Calculated properties

Compound & Symmetry & Case & Method & Distance from the P atom to its nearest neighbour, S (charge +3) [Å] & Distance from the P atom to its nearest neighbour, S (charge +2) [Å] & Distance from the P atom to its nearest neighbour, S (charge +1) [Å] & Distance from the P atom to its nearest neighbour, S (charge 0) [Å] & Distance from the P atom to its nearest neighbour, S (charge -1) [Å] \\
\hline
zinc-blende ZnS & F-43m & P(i) & r2SCAN & 2.15 & 2.11 & 2.16 & 2.03 & 2.08 \\